tetragonal Sn₂InAu (P4mm, No. 99), +1.5% biaxial (001) strain at constant perpendicular cell length | DFT-PBEsol (remark: doubtful: the k-mesh, or the interpolation on it, may be too coarse) | electronic DOS in a window of about ±0.2 eV centered on the Fermi energy: 0.466 states/eV per atom | mean Fermi velocity ⟨vF⟩: 7.971 10⁵ m/s
cubic CsSb (F-43m, No. 216) | revTPSS | electronic DOS in a window of about ±0.2 eV centered on the Fermi energy: 5.407 states/eV per atom | mean Fermi velocity ⟨vF⟩: 0.616 10⁵ m/s